{"formula": "Mg diffusion along the coincidence interface of Cu(111) with O-terminated α-quartz SiO2(0001)", "case": "4:1 supercell match, relative rotation 0°, with the strain (2.8% and 2.8%) applied to SiO2", "xc": "DFT-PBEsol", "remark": "the same calculation in r2SCAN missed its lab check; an idealized interface", "energy of the pair of substitutional Mg and a vacancy on Cu sites above the most stable state of Mg there [eV]": 0.00, "energy of the Mg interstitial or interstitialcy above the most stable state of Mg there [eV]": 0.66}